Calculated properties

When NaLaNiCuAs2 (P-6m2) (2 + 2 superlattice) is calculated with SevenNet-l3i5 (machine-learned potential), the bulk modulus is 44 GPa. When orthorhombic HgGeSe (Pmmn) is calculated with PET-OMAD-S+D3(BJ) (machine-learned potential), the enthalpy of formation is -0.10 eV atom⁻¹. When a 2D sheet of PbZnSe₂ (bilayer, 0° twist, Se atop Se) is calculated with mBEEF, the average DOS within approximately ±0.2 eV of the Fermi level is 0.405 states/eV per atom. We ran r2SCAN on monoclinic Ni₃Au (C2/m) and found that its net magnetic moment μ is 0.51 μ_B/atom. When Ni0.75Au0.25 (alloy, Fm-3m) is measured, the saturation moment per atom is 0.32 μB (quenched solid solution, from saturation magnetisation extrapolated to 0 K).